{"compound": "β-Si3N4", "system": "(C(N) + B(Si)) complex, charge +1, C1 symmetry, local vibrational mode: the 2nd highest of 3", "method": "RPBE at r2SCAN's lattice", "remark": "may lie within the host's longitudinal optical band", "wave number within the harmonic approximation [cm⁻¹]": 1139}
{"compound": "gas-phase dissociative electron attachment e⁻ + Ru(EtCp)Me(CO)2 → RuMe(CO)2⁻ + EtCp", "method": "r2SCAN-D4//ωB97X-D3(BJ)", "remark": "not checked against measurements", "thermodynamic threshold (T = 0 K) [eV]": 2.06}
{"compound": "rhombohedral AlLaO3", "system": "(H(i) + F(O)) complex, in its lowest form at each charge", "method": "DD-r2SCAN", "remark": "rough, as the host's stress is far from linear; the pair may not be bound; not checked against measurements", "lowest eigenvalue of the elastic dipole tensor in charge state +2, with the Fermi level at the VBM (positive for lattice expansion) [eV]": 2.4, "elastic dipole P_mid (intermediate eigenvalue, positive for outward expansion of the crystal), charge +2, E_F = VBM [eV]": 3.8, "largest eigenvalue of the defect force-dipole tensor at charge +2, with the Fermi level at the valence band edge (positive when the defect expands the lattice) [eV]": 13.4}
{"compound": "bare silicon (001) surface with a 2×1 reconstruction", "system": "band of the umbrella of SnH3 bonded to Si (one mode per cell) at the reacting site after the step SnH4(g) → SnH3* + H* (at the two atoms of one dimer (bare Si and bare Si)), 2.4 nm² cell", "method": "rev-vdW-DF2", "remark": "the product may have lower forms", "wave number (harmonic) [cm⁻¹]": 619}